Q: What does PBEsol give for BaSc2S3 (P-3m1) (remark: without LO-TO splitting)?
A: The highest phonon wavenumber at q = 0 (without LO–TO splitting) is 313 cm^-1.

Q: What does mBEEF give for a Bi-on-Se substitution (site 4 of 7) in ordered TaMoS0.5Se3.5 (No. 6) (substitution level 1/14)?
A: The mean density of states in a window of roughly ±0.4 eV centred on EF is 0.482 states/eV per atom.

Task: estimate the HSE06 result for a (110) film of Ca5Zn4Ge (thickness ≈ 10 Å, indices referred to the ordered cell, Li substituted for the outermost Ca).
Answer: electron work function 3.2 eV

Q: What does HSE06 give for the ordered Mg0.25Cd0.25Zn0.5Se(0 1 0) surface (No. 8) (film thickness 6.2 Å)?
A: The ionization energy is 6.3 eV.